First-principles data

We ran HSE06 ΔSCF on r2SCAN+rVV10 geometries on an O atom (in C4H10O2Sb; bonded to C and Sb; accepting an H bond from O) of the adsorbed product of the step O-H* + Sb(OEt)3 → O-Sb(OEt)2* + EtOH on α-cristobalite SiO₂ (101) with silanol number α_OH = 4.9 nm⁻² (single silanols) (coverage 0.61 per nm²) (remark: not checked against measurements; the product may have lower forms; less sure, as electrons probably drifted into a level that the hole pulls down) and found that its core-level O 1s binding-energy shift (relative to O bonded to C and Sb in gaseous Sb(OEt)3) is 0.22 eV.
We ran r2SCAN + Landauer transport on the interstitially O-doped (101) twin boundary in MnP-type NiSi (0.99 solute atoms per nm²) (remark: this method missed its lab check on pure metals' clean boundaries; a lower structure may exist; may not be converged) and found that its additional specific resistance due to the solute is 0.63 fΩ m² and its resistance-area product is 2.30 fΩ m².